DFT results

Ir₅Ca (No. 191) by r²SCAN → highest magnetic moment on any atom 0.16 Bohr magnetons, Js 0.06 T, modulus of the electron spin polarization P(EF) 9 %
LiLa2Mg16 (R3m) by r²SCAN → B0 38 GPa